We ran r2SCAN+U shifted to the HSE06 gap on SrNi₂(PO₄)₂·2H₂O in C2/m and found that its long-wavelength index of refraction is 1.69, its high-frequency dielectric constant ε∞ is 2.87, its index of refraction n for 589 nm light is 1.71, its optical anisotropy Δn in the long-wavelength limit is 0.035, its optical anisotropy Δn (589 nm) is 0.037 and its Abbe number Vd is 67.